{"compound": "filled skutterudite LaCo4P12", "method": "DFT-r2SCAN", "stiffness matrix element C11 [GPa]": 289, "stiffness matrix element C12 [GPa]": 85.8, "stiffness matrix element C44 [GPa]": 112}
{"compound": "Ba2BeP2", "space_group": "Ibam", "method": "r2SCAN+rVV10", "stiffness matrix element C11 [GPa]": 81.2, "stiffness matrix element C12 [GPa]": 24.0, "stiffness matrix element C13 [GPa]": 21.0, "stiffness matrix element C22 [GPa]": 89.5, "stiffness matrix element C23 [GPa]": 16.0, "stiffness matrix element C33 [GPa]": 109}
{"compound": "Sn2Bi", "space_group": "Fmmm", "method": "r2SCAN+rVV10", "remark": "elastically unstable", "stiffness matrix element C44 [GPa]": -6.1, "stiffness matrix element C55 [GPa]": 14.9, "stiffness matrix element C66 [GPa]": 18.2}
{"compound": "Na2MgHf2S6", "space_group": "C2/m", "method": "DFT-r2SCAN", "stiffness matrix element C11 [GPa]": 126, "stiffness matrix element C12 [GPa]": 31.6, "stiffness matrix element C13 [GPa]": 20.1, "stiffness matrix element C22 [GPa]": 111, "stiffness matrix element C23 [GPa]": 16.1, "stiffness matrix element C33 [GPa]": 58.8}